First-principles data

Within v2-sregTM, orthorhombic boron monoselenide (space group Fmm2) is found to have a hole eff. mass (directional harmonic avg.) of 0.725 m₀.
orthorhombic ordered Ga0.6Al0.4P0.6Sb0.4 (space group Imm2) was studied in optPBE-vdW, where its hole eff. mass (directional harmonic avg.) equals 0.264 m₀.